Simulation summary

Formula; Symmetry; Case; Method; Volume per atom [Å³/atom]
Co2SiGe2; P-3m1; -; SevenNet-l3i5 (machine-learned potential); 13
Sr3Hf3Sb2P4; P-1; -; DFT (PBEsol); 24
Cs2GeCl4Br2; I4/mmm, no. 139; -; DFT (LDA); 28
Hf2S; P63/mmc, no. 194; -; DFT (PBEsol); 19
ZrHf2TeS4Se; Cm, no. 8; -; BEEF-vdW; 27
Mo4WTa; Cmmm, no. 65; -; OFR2; 16
Zn3Si; Pmm2; -; DFT (PBEsol); 15
Ga5PSb4; I-4, no. 82; -; vdW-DF-cx; 27
BeK2Rb2AsP; R3m, no. 160; uniaxial [11-20] strain of -3%; DFT (r2SCAN); 35
Zn4CdTe5; R3m, no. 160; -; hybrid DFT (HSE06); 30
In6N2P3As; P3m1, no. 156; -; DFT (r2SCAN); 23
HfNbC; P3m1, no. 156; -; PET-MAD-S 1.6 (machine-learned potential); 15